First-principles data

r2SCAN meta-GGA gives tetragonal TiPd2Sb (P4/mmm) a worst-axis ρ0λ of 20.6 ×10⁻¹⁶ Ω m².